wolframite InNbO4, Pd_{In} center, sublattice concentration 1/4 / HSE12 / calculated largest energy gap near the Fermi level 2.192 eV / calculated E_LUMO − E_HOMO 2.192 eV / total spin moment per cell 1 μB / largest local magnetic moment (spin contribution) 0.649 μB